Calculated properties

With DFT-PBE, we obtain for tetragonal titanium dioxide (P4_2/nmc) (lattice fixed to that of HfO2) a lowest q = 0 optical phonon frequency ν_opt (minus sign if imaginary) of -135.6 cm^-1, a one-third of the trace of the high-frequency dielectric tensor of 8.743, a direction-averaged n(0) of 2.957 and a signed birefringence (n_ε − n_ω) of -0.613. As measured, unstrained TiO2 (anatase, I41/amd) has a refractive index of 2.5. As measured, unstrained TiO2 (phase not stated) has a size of the birefringence of 0.287 (single crystal). As measured, unstrained TiO2 (rutile, P42/mnm) has an electronic permittivity of 7.37 (weighted mean over directions).
Calculations on hexagonal Au1 C1 N1 S1 (P6_3mc) with DFT-r2SCAN yield a lowest q = 0 optical phonon frequency ν_opt (minus sign if imaginary) of -89.29 cm^-1.
Calculations on ZnSiN2 (P3m1) (-1.2% biaxial strain in the (0001) plane) with DFT-PBE yield a lowest q = 0 optical phonon frequency ν_opt (minus sign if imaginary) of 162.3 cm^-1.
Calculations on orthorhombic ordered AlAs0.5Sb0.5 (Pmn2_1) with DFT-PBEsol yield a lowest q = 0 optical phonon frequency ν_opt (minus sign if imaginary) of 57.22 cm^-1.